First-principles data

the second transition state in the aqueous cleavage of the Ge-Ge bond of Ge(OH)2F-GeH3 (a cluster model of germanium) by water, 3 further explicit waters, in pure water, associative path; at this point: Ge-Ge breaks by B3LYP-D4/C-PCM -> Ge-Ge distance (bond to the leaving group) 3.565 Å, magnitude of the imaginary frequency 69 cm-1
transition state in the aqueous oxidation of the Ge-Ge bond of Ge(GeH3)3-GeH3 (a cluster model of germanium) by H2SO5, 3 further explicit waters, etchant at 1 mol/L, its parts already together, one-step oxidation; at this point: 2 Ge-O bonds form, Ge-Ge breaks, O-O breaks and 2 H transfers by B3LYP-D4/C-PCM -> Ge-Ge distance (bond to the leaving group) 2.537 Å, magnitude of the imaginary frequency 539 cm-1, Ge-O distance (forming bond) 2.709 Å, angle between the forming bond and the bond to the leaving group 55 degrees
the second transition state in the aqueous cleavage of the Ge-Ge bond of Ge(GeH3)3-GeH3 (a cluster model of germanium) by OH⁻ with N(CH3)4⁺, 3 further explicit waters, etchant at 1 mol/L, its parts already together, direct path with no adduct; at this point: H transfer by B3LYP-D4/C-PCM -> Ge-Ge distance (bond to the leaving group) 4.227 Å, magnitude of the imaginary frequency 1343 cm-1
transition state in the aqueous oxidation of the Ge-Ge bond of GeH2(GeH3)-GeH3 (a cluster model of germanium) by H2O2, 4 further explicit waters, etchant at 1 mol/L, one-step oxidation; at this point: 2 Ge-O bonds form, Ge-Ge breaks and O-O breaks by B3LYP-D4/C-PCM -> Ge-Ge distance (bond to the leaving group) 2.545 Å, magnitude of the imaginary frequency 512 cm-1, Ge-O distance (forming bond) 2.372 Å, angle between the forming bond and the bond to the leaving group 57 degrees
the first transition state in the aqueous cleavage of the Ge-Ge bond of Ge(GeH3)(OH)F-GeH3 (a cluster model of germanium) by OH⁻, 3 further explicit waters, etchant at 1 mol/L, associative path; at this point: Ge-O forms and H transfer by B3LYP-D4/C-PCM -> Ge-Ge distance (bond to the leaving group) 2.442 Å, magnitude of the imaginary frequency 619 cm-1, Ge-O distance (forming bond) 2.312 Å, angle between the forming bond and the bond to the leaving group 87 degrees
aqueous GeH-Ge at a corner of a ten-atom cage cut from germanium and capped with H, as on a (111) face, unreacted, with the bond to be attacked shown as a dash by B3LYP-D4/C-PCM -> Ge-Ge distance (bond to the leaving group) 2.441 Å
first transition state in the aqueous cleavage of the Ge-Ge bond of GeH2(GeH3)-GeH3 (a cluster model of germanium) by water, 4 further explicit waters, in pure water, direct path with no adduct; at this point: Ge-O forms, Ge-Ge breaks and 2 H transfers by B3LYP-D4/C-PCM -> Ge-Ge distance (bond to the leaving group) 3.054 Å, magnitude of the imaginary frequency 60 cm-1, Ge-O distance (forming bond) 1.950 Å, angle between the forming bond and the bond to the leaving group 175 degrees
second transition state in the aqueous oxidation of the Ge-Ge bond of Ge(OH)3-GeH3 (a cluster model of germanium) by H2O2 with HF, 3 further explicit waters, etchant at 1 mol/L, its parts already together, multistep oxidation; at this point: Ge-O forms, O-O breaks and 3 H transfers by B3LYP-D4/C-PCM -> Ge-Ge distance (bond to the leaving group) 3.302 Å, magnitude of the imaginary frequency 489 cm-1, Ge-O distance (forming bond) 2.322 Å, angle between the forming bond and the bond to the leaving group 34 degrees